a-SiO2 (4.1 OH/nm²), reaction O-H* + MoCl5 → O-MoCl4* + HCl at a full inhibitor layer of acetic acid (bound by AcOH + OH* → C2H3O2* + H2O; 3.4 per nm²), 1.45 nm² cell, gas at 10 Pa by transition-state theory on HSE06-D3(BJ)//r2SCAN+rVV10 (remark: not checked against measurements; one patch of a glass that a learned potential made; the slab has a lower form; with estimated vibrations) → log10 of the rate constant of the reaction from the adsorbed state in s⁻¹ (400 °C) -6.2
clean Ru(0001), band of the symmetric Ru-F stretch of F bonded to three Ru (one mode per cell) at the reacting site before the step F* + BF2* → BF3 (earlier: BF3 dissociates at its bond to F), 1.0 nm² cell by rev-vdW-DF2 → mean length of the stretching bonds 2.263 Å
a rearranged form of bare monoclinic HfO2(001), after adsorbing 5.7 HCl per nm², 1.05 nm² cell by HSE06//r2SCAN+rVV10 (remark: a rebuilt layer, which a real surface needn't reach) → shift of the vacuum level from the unmodified surface (against the potential deep in the slab) 0.03 eV
amorphous InGaZnO4 of low density (4.75 g/cm³), Zn atom (bonded to 4 O at 1.92 to 2.15 Å), defect-free, quenched sample 6 by r2SCAN meta-GGA (remark: such values missed their lab check; a learned potential made the glass) → quadrupole coupling C_Q of ⁶⁷Zn 26.7 MHz, field-gradient asymmetry η 0.75
AlMe2(OiPr) adsorbed on Si(100)-(2×1), with one F on each dimer atom, coverage 0.85 per nm², intact by r2SCAN+rVV10 (remark: at best metastable, as a reacted form is lower in r2SCAN+rVV10) → net Bader charge on the adsorbate 0.09 e, vacuum level shift on adsorption -1.26 eV
bare Mo(110), reaction MoO2Cl2 → MoO2Cl* + Cl* at a full inhibitor layer of methoxytrimethylsilane (bound by SiMe3(OMe) → SiC4H11O* + ½ H2; 2.6 per nm²), 1.54 nm² cell, gas at 10 Pa by transition-state theory on rev-vdW-DF2//r2SCAN+rVV10 (remark: not checked against measurements; an unconfirmed saddle; the product can fall back, so it assumes a further step that takes 1 s; with estimated vibrations) → log10 of the net rate per site in s⁻¹, ignoring competing reactions (250 °C) 3.1, log10 of the net rate per site in s⁻¹, ignoring competing reactions (400 °C) 2.4, log10 of the net rate per site in s⁻¹, ignoring competing reactions (550 °C) 2.0
reaction Al(CH3)2Cl* → Al(CH3)2* + Cl* on Al-terminated θ-CuAl2(001) precovered with 6.8 CH3 per nm², 1.46 nm² cell by rev-vdW-DF2 (remark: this method missed its lab check on clean surfaces' barriers; the surface itself rearranges; the layer rearranges into a higher form than its reference, and a lower one may exist; the saddle is mainly another motion than the bond's breaking) → activation barrier from the adsorbed reactant 0.92 eV, reverse activation barrier from the separately adsorbed products 0.35 eV, energy of the transition state relative to the gas-phase reactant 0.37 eV